binary-encounter-Bethe (BEB) theory on Hartree-Fock orbitals with an ωB97M-V threshold predicts that gaseous AlMe2(StBu) (name: (tert-butanethiolato)dimethylaluminium) (remark: not checked against measurements) has an electron-impact ionization rate constant (Maxwellian EEDF, Te = 2 eV) of 6.5e-16 m³/s, an electron-impact ionization rate constant (Maxwellian EEDF, Te = 3 eV) of 5e-15 m³/s, an electron-impact ionization rate constant (Maxwellian EEDF, Te = 5 eV) of 3.2e-14 m³/s and an electron-impact ionization rate constant (Maxwellian EEDF, Te = 10 eV) of 1.6e-13 m³/s.
r²SCAN-D4//ωB97X-D3(BJ) gives the gas-phase ion-pair formation e⁻ + iPrOH → iPr⁺ + OH⁻ + e⁻ (parent molecule: isopropanol) (remark: not checked against measurements) a thermochemical threshold at 0 K of 9.52 eV.
ωB97M-V without VV10//ωB97X-D3(BJ) predicts that gaseous GaBr2I (name: dibromoiodogallium) (remark: not checked against measurements) has a static electronic polarizability (αxx + αyy + αzz)/3 of 15.9 Å³.
CCSD(T)//ωB97X-D3(BJ) predicts that F⁻ formation from gaseous PbOF2 by electron-induced ion-pair dissociation, leaving PbOF⁺ (remark: not checked against measurements; a ground state's spin is unsure) has a thermochemical threshold at 0 K of 8.84 eV.
transition-state theory on rev-vdW-DF2//r²SCAN+rVV10 predicts that the reaction Mo(NtBu)2(NMe2)2 → Mo(NtBu)(NMe2)2* + NtBu* (Mo(NtBu)2(NMe2)2 = bis(tert-butylimido)bis(dimethylamido)molybdenum) at a full inhibitor layer of butanal (bound by butanal → C4H7O* + ½ H2; 5.9 per nm²), less one molecule per cell, on bare Mo(110) (1.54 nm² cell, gas at 10 Pa) (remark: not checked against measurements; a structure isn't fully relaxed; a surface atom is drawn up, over an unknown barrier; from a constrained structure, not a true saddle; its electronic state is in doubt; with estimated vibrations) has a log10 of the first-order rate constant for reaction of the adsorbed species, in s⁻¹, at 250 °C of -55.3.
optB86b-vdW on r²SCAN geometries gives a Cu_i center in tetragonal ditungsten nitride (I41/amd) (remark: not checked against measurements; the host's order may not be its lowest; it pushes an atom of N off its site) a Cu defect formation energy (reference: elemental bulk Cu) of 3.96 eV.
HSE06 on r²SCAN geometries predicts that a Ga atom (with a share of the trapped electrons; neighbours O at 1.83, 1.88 and 1.88 Å; nearest metal In at 2.74 Å; 6.31 Å from the defect) at interstitial H (charge -1; as a hydroxyl; nearest metals In at 2.7 Å, In at 2.8 Å, In at 2.8 Å, Ga at 2.8 Å and Ga at 2.9 Å) in a-InGaZnO4 at a low density of 4.75 g/cm³ (remark: such values missed their lab check; a learned potential made the glass; it may ionize in a larger cell; metals trap two of the electrons, and in HSE06 such forms are almost never as stable as charge +1; includes a lasting rearrangement of the glass) has a ⁷¹Ga QCC (C_Q) of -21.2 MHz and an EFG tensor asymmetry of 0.65.
harmonic transition-state theory on optB88-vdW//rev-vdW-DF2 predicts that CH3C(CH2)NCCH3(a) → CH3CNC(CH2)CH2(a) + H(a) on the Al-terminated (001) face of θ-CuAl2 (remark: the same calculation in rev-vdW-DF2 missed its lab check on barriers) has a log10 of the rate constant of the forward reaction in s⁻¹ at 200 °C of 2.2, a log10 of the rate constant of the forward reaction in s⁻¹ at 300 °C of 4.1, a log10 of the rate constant of the forward reaction in s⁻¹ at 400 °C of 5.4 and a log10 of the reverse reaction rate per site in s⁻¹ at unit coverages and 300 °C of 4.4.
transition-state theory on rev-vdW-DF2//r²SCAN+rVV10 (no better than guessing on published processes) predicts that the initial uptake of bis(ethylcyclopentadienyl)ruthenium after the inhibitor acetylacetone (enol) (100 Pa; a layer with a one-molecule gap in each cell wherever it stays) on wurtzite CoO(0001) with 5.7 bridging OH per nm² (a model of cobalt's native oxide) versus methylated amorphous SiO2 (a model of SiOCH), with 2.8 Si-CH3 and 1.4 OH per nm² (precursor at 10 Pa) (remark: this method missed its lab check on sticking probabilities; first steps on ideal surfaces, not a film's selectivity; one patch of a glass that a learned potential made; the slab may have a lower form; this approach missed its lab check on selectivity; this method nearly closes the oxide's gap; uptake on SiOCH may be too high; uptake on oxidised Co is rough) has an orders of magnitude in uptake-rate ratio, oxidized Co over SiOCH, at 250 °C of 6.4.
r²SCAN on HSE06 geometries gives a Mg_Ga center in beta-gallium oxide (C2/m) (q = 0, S = 1/2, 6-fold coordinated Ga site with a mean O–Ga distance of 2.00 Å, approximate C1 symmetry) a spin population summed over all Ga atoms of -0.02 electrons, a spin population summed over all Mg atoms of -0.01 electrons and a spin population summed over all O atoms of 1.03 electrons.
r²SCAN ΔSCF gives P_Ge–O_i in zincblende SiGe (F-43m) (an ordered alloy, charge -1, atom: Si with 1 O at 1.72 Å, 1 P at 2.39 Å and 3 Ge at 2.41 to 2.59 Å, 1.7 Å from the defect) (remark: such values missed their lab check; one k-point can split like atoms by about 0.3 eV; the frozen core may make Si's shifts 10 to 20% too large) a Si 2p core-level binding energy shift from the defect-free crystal of 0.40 eV, a Si 2p initial-state CLS vs. defect-free bulk of 0.24 eV and a final-state relaxation contribution to the Si 2p BE shift from the perfect-lattice value of 0.16 eV.
HSE06 (partly with r²SCAN force constants) + T-matrix and Boltzmann transport predicts that a N_O center in zincite (zinc oxide) (-1 charge state, 1 × 10²⁰ defects per cm³, at 300 K within the relaxation time approximation, excluding scattering by free carriers) (remark: the same calculation in r2SCAN missed its lab check on dopants that give free carriers; the defect's scattering is probably a little low) has a frequency below which phonons carry 50% of the heat of 2.1 THz and a phonon MFP at 50% thermal conductivity accumulation of 170 nm.